HSE06 run on m-zirconium dioxide, H-H pair (H(i)–H(i)), charge -1, spin 1/2, about C1 symmetry, nucleus: Zr with 7 O at 2.05 to 2.28 Å, 5.72 Å from the atom with the most spin (remark: not checked against measurements; this charge is never the stable one) finished: quadrupole interaction constant eQV_zz/h for zirconium-91 = -23.9 MHz, ηQ = 0.15